Simulation summary

When W/Cu(110) (single adatom) is calculated with transition-state theory on PBEsol with r²SCAN+rVV10's prefactor (remark: the same calculation in r2SCAN+rVV10 missed its lab check on barriers; the adatom is metastable, as it's lower once it enters or rearranges the surface; functionals disagree on its spin; the prefactor is assumed, and may be tenfold off), the single-path hopping rate in the most favourable direction at 25 °C is 5.3e+10 s⁻¹ and the single-path hopping rate in the most favourable direction at 100 °C is 1.2e+11 s⁻¹.

When one Ru adatom on Ru(0001) with substitutional In at x = 0.25 in the first atomic layer is calculated with transition-state theory on r²SCAN+rVV10 with PBEsol's prefactor (remark: not checked against measurements; the slab's magnetism may be an artefact; the added element's arrangement is assumed), the single-path hopping rate in the most favourable direction at 25 °C is 7.2e-09 s⁻¹, the single-path hopping rate in the most favourable direction at 100 °C is 0.00010 s⁻¹, the single-path hopping rate in the most favourable direction at 250 °C is 5.6 s⁻¹ and the single-path hopping rate in the most favourable direction at 400 °C is 2400 s⁻¹.